crystal  system  theory  remark  estimated asymptotic outward kinetic energy of Cl for an initial recoil energy of 9.322 eV [eV]  estimated asymptotic outward kinetic energy of Cl for an initial recoil energy of 9.848 eV [eV]  estimated asymptotic outward kinetic energy of Cl for an initial recoil energy of 10.99 eV [eV]  estimated asymptotic outward kinetic energy of Cl for an initial recoil energy of 13.68 eV [eV]
HCl-treated Si(110) (starting termination of one H per top Si, uptake of 2.4 HCl per nm²)  recoil ejection of Cl from the surface, Cl bonded to 1 surface Si atom and 1.01 Å lower than the highest atom, initial velocity along the outward normal, 1.25 nm² supercell, T = 0 K  r²SCAN molecular dynamics  not checked against measurements  0.79  2.14  3.92  7.10